| compound | space group | case | experiment | method | work function φ [eV] |
|---|---|---|---|---|---|
| chromium disilicide(103) surface | I4/mmm | non-spin-polarized | CrSi2 (P6222): work function 3.9 eV (approximate mid-value of reported values) | DFT (r2SCAN) | 4.6 |
| fluorite-type CoSi2 | Fm-3m | (331) surface, no spin | CoSi2 (Fm-3m): work function 4.4 eV (approximate mid-value of reported values) | DFT (r2SCAN) | 5.0 |
| Cr3MnV(100) surface | Cmmm | - | - | DFT (r2SCAN) | 4.6 |
| Mn2Si2Y(116) surface | I4/mmm | - | - | DFT (r2SCAN) | 3.7 |
| Cr2MnTe6V(0001) surface | R-3 | - | - | DFT (r2SCAN) | 4.2 |
| VCo3Pd2 | C2/m | (001) surface | - | DFT (PBEsol) | 5.0 |
| D019 Fe3Ga(10-10) surface | - | - | - | DFT (r2SCAN) | 4.6 |
| Nb3Te(310) surface | Pm-3n | - | - | DFT (r2SCAN) | 3.8 |